Calculated properties

formula; system; method; remark; energy referenced to the AbbA BaaB stacking configuration [meV per unit cell]; vertical separation between the closest atomic planes of neighboring layers [Å]
bilayer of GaSe-type Ga2SeTe (Se-Ga-Ga-Te from the bottom) midway between AbbA BaaB and AbbA CbbC stacking; sites lettered from the bottom, anions in capitals; rev-vdW-DF2; "not checked against measurements; sensitive to the choice of valence shells"; 14.09; 3.440